Within r2SCAN on HSE06 geometries, the H interstitial in 2H-AlN (charge 0, spin 1/2, about C3v symmetry, nucleus: N with 4 Al at 1.88 to 1.90 Å, 2.33 Å from the atom with the most spin, mean of 3 alike) (remark: this charge is never the stable one) is found to have a ¹⁴N quadrupole coupling constant e²qQ/h of -0.03 MHz and a N↑ − N↓ in the atom's Voronoi cell of 0.054 electrons. Within r2SCAN on HSE06 geometries, the O interstitial paired with a Si vacancy in beta-Si3N4 [P6_3/m] (charge -3, spin 1/2, about Cs symmetry, nucleus: N with 2 Si at 1.61 to 1.62 Å, 3.65 Å from the atom with the most spin) is found to have a ¹⁴N quadrupole coupling constant e²qQ/h of 1.07 MHz and a N↑ − N↓ in the atom's Voronoi cell of 0.032 electrons. Within r2SCAN on HSE06 geometries, a Fe substitutional on Si in sinoite (Si2N2O) (charge -1, spin 5/2, about C1 symmetry, nucleus: N with 2 Si at 1.67 to 1.68 Å and 1 Fe at 1.90 Å, 1.9 Å from the atom with the most spin) is found to have a ¹⁴N quadrupole coupling constant e²qQ/h of -1.19 MHz and a N↑ − N↓ in the atom's Voronoi cell of 0.177 electrons. Within r2SCAN on HSE06 geometries, a B vacancy in c-BN (charge 0, spin 3/2, about Td symmetry, nucleus: N with 3 B at 1.52 Å, with the most spin, mean of 4 alike) is found to have a ¹⁴N quadrupole coupling constant e²qQ/h of 1.99 MHz and a N↑ − N↓ in the atom's Voronoi cell of 0.591 electrons. Within PBEsol on HSE06 geometries, a Ga vacancy paired with a Fe substitutional on Ga in wurtzite GaN [P6_3mc] (charge -2, spin 3, about C1 symmetry, nucleus: N with 1 Fe at 1.84 Å and 2 Ga at 1.86 to 1.87 Å, 1.84 Å from the atom with the most spin) (remark: not a gapped ground state in this method; the sign means little, as η is near 1) is found to have a ¹⁴N quadrupole coupling constant e²qQ/h of 1.17 MHz.